Calculated properties

At the GAM level, a (101) slab of Sc-Cu-Al compound Sc<sub>5</sub>Cu<sub>4</sub>Al (roughly 13 Å in thickness, a {510} face of the cubic parent, outermost copper substituted with gold) (remark: doubtful) shows an E<sub>vac</sub> − E<sub>F</sub> of 3.63 eV.
According to DFT-r2SCAN, monoclinic H6 Li1 Na1 O12 Si4 (Cc, #9) has a theoretical density of 2.270 g/cm^3, a mean NN distance of 1.392 angstrom, an a-axis length of 7.028 angstrom, a b-axis lattice constant of 18.18 angstrom, a c of 8.517 angstrom and a lattice parameter β (conventional cell) of 113.8 deg.
According to DFT-r2SCAN, La5Pt2Sn (Fmmm) has an a-axis length of 11.68 angstrom, a b-axis lattice constant of 11.71 angstrom and a c of 13.98 angstrom.
According to DFT-PBEsol, tetragonal cesium gold iodide Cs<sub>3</sub>Au<sub>2</sub>I (P4/mmm, #123) has an ε(0) of 8.7.
At the evGW0@r2SCAN level, Sb substituting for Se in CuAl2AsSe2 (I-4m2) (1 in 10) shows a calculated HOMO-LUMO gap of 0.606 eV.
At the DFT-r2SCAN level, a (100) film of EuTiO3Cl (about 9 Å thick, with Se for the outermost O) shows a calculated VBM–CBM gap of 0.00 eV.
At the PBE0 level, Tl-site Co in rhombohedral sodium yttrium thallium bromide Na<sub>2</sub>YTlBr<sub>6</sub> (R3, #146) (sublattice concentration 1/4) shows a calculated largest spacing between adjacent energy levels near the Fermi level of 3.507 eV, a calculated HOMO-LUMO gap of 3.507 eV, a total spin magnetic moment of the cell of 2 Bohr magnetons and a maximum site-projected spin moment of 1.924 Bohr magnetons.
At the DFT-r2SCAN level, Cu substituting for Si (site 5 of 8) in 24R-SiC (R3m) (12.5% Cu) (remark: doubtful) shows a total spin magnetic moment of the cell of 0.120 Bohr magnetons and a maximum site-projected spin moment of 0.042 Bohr magnetons.
According to DFT-PBEsol, a neutral La-on-Sc antisite (next to 12 Al, 3 La and 1 Sc) in LaSc3Al8 (P3m1) (36-atom cell) has a N(E) within ~0.4 eV of E<sub>F</sub> of 0.573 states/eV per atom.
According to DFT-PBEsol, a neutral Np vacancy in NpCo2 (Fd-3m) (24-atom cell, Np-rich) (remark: doubtful) has a formation enthalpy of 1.90 eV.
At the DFT-HSE06 level, a neutral Ti vacancy (site 2 of 2) in hexagonal titanium gallium silicide Ti<sub>6</sub>GaSi (P-6m2, #187) (24-atom supercell) shows a N(E) within ~0.4 eV of E<sub>F</sub> of 0.617 states/eV per atom.
According to r2SCAN+SOC, N-site B in hexagonal titanium zinc nitride Ti<sub>2</sub>ZnN (P6<sub>3</sub>/mmc, #194) (sublattice concentration 1/8) has a N(E) within ~0.4 eV of E<sub>F</sub> of 0.517 states/eV per atom.